According to MVS, V3W3Mo in P-1 has a computed bandgap energy of 0.00 eV.
According to r2SCAN meta-GGA, FrCuO in Cmcm has a computed bandgap energy of 1.04 eV.
According to HSE06 hybrid DFT, SrCa₂Te₃ in P-3m1 has a computed bandgap energy of 2.35 eV.
At the HSE03 level, the (010) surface of FePd₂Ni₆ in C2/m (3.6 Å slab) shows a computed bandgap energy of 0.00 eV.
According to HSE03, the (11-20) surface of Pb₂CdSn₂S₅ in R-3m (4.1 Å slab) has a computed bandgap energy of 2.10 eV.
According to HSEsol, Ba₂SnTeS₆ in Pmn2₁ has a computed bandgap energy of 1.16 eV.
According to HSE06+D3(BJ), a 2D sheet of TaSnPt₂Se₈ in Pm (number of layers: 1) has a computed bandgap energy of 0.00 eV.
At the rSCAN level, GaFeN₂ in P-4m2 (remark: doubtful: a missing or small moment may come from starting with too little spin, or none) shows a computed bandgap energy of 0.00 eV.
According to HSE06 hybrid DFT, a thin film exposing the (001) face of La₅RuTe₄ (thickness t ≈ 10 Å (ordered-cell indices), Fe substitution at the outermost Ru sites) has a computed bandgap energy of 0.00 eV.
According to HSE06 hybrid DFT, the (11-20) surface of GaAl₄N₂As₃ in R3m (3.7 Å slab) (remark: doubtful: the cells may differ in a second way, such as a distortion that only some of them made, so their differences needn't come from the stated change) has a computed bandgap energy of 2.53 eV.
At the r2SCAN meta-GGA level, the (11-20) surface of SrPtZn in P63/mmc (6.5 Å film) shows a computed bandgap energy of 0.00 eV.
According to HISS, the (010) surface of ordered Mg₀.₅Zn₀.₅Te in Pna2₁ (13.3 Å slab) has a computed bandgap energy of 3.44 eV.
At the HSE06 hybrid DFT level, Hf2Ti2Ni4SiGe3 in Cm shows a computed bandgap energy of 0.81 eV.
At the HSE06 hybrid DFT level, the (010) surface of CaAg₂GeF₈ in Cmmm (7.6 Å slab) shows a computed bandgap energy of 4.11 eV.
At the HSE06 hybrid DFT level, the (11-20) surface of ordered InP₀.₇₅As₀.₂₅ in P3m1 (10.5 Å slab) shows a computed bandgap energy of 1.83 eV.
At the r²SCAN+rVV10 level, Zr2RhAu6 in C2/m shows a computed bandgap energy of 0.00 eV.